Q: What does DFT (LDA) give for TaN (P-62m) (+1.5% biaxial strain in the (10-10) plane, other dimensions held)?
A: The density of states within about 0.2 eV of the Fermi level is 0.107 states/eV per atom.

Task: estimate the DFT (r2SCAN) result for MnNbVO6 (R3).
Answer: largest spin moment on one atom 4.580 μB

Task: estimate the DFT (PBE) result for Ti6BSi2 (P-62m).
Answer: density of states within about 0.2 eV of the Fermi level 0.663 states/eV per atom

Task: estimate the DFT (PBEsol) result for ordered Sn0.5Si0.5C (P3m1).
Answer: calculated smallest direct gap 2.294 eV

Task: estimate the DFT (PBEsol) result for ordered Sn2.5Ge0.5C2 (R3m).
Answer: density 6.556 g/cm³, mean distance to the nearest neighbour 2.233 Å, lattice constant a 3.522 Å, lattice constant c 50.53 Å and mean distance from the Sn site to its first shell of neighbours 2.173 Å

Task: estimate the PET-OMAD-S (machine-learned potential) result for TaPb2CGe2 (P3m1) (remark: doubtful: it relaxed to a cell whose proportions differ from the given one's by over 8%; without LO-TO splitting).
Answer: highest zone-center phonon 499 cm-1

Task: estimate the WC result for HfTaCSi (R3m) (remark: doubtful: it includes the strain energy of another functional's geometry).
Answer: formation energy -0.62 eV/atom

Q: What does DFT (PBEsol) give for Hf5NbC6 (C2/m) ((001)-plane biaxial strain: -2%)?
A: The density of states within about 0.4 eV of the Fermi level is 0.190 states/eV per atom.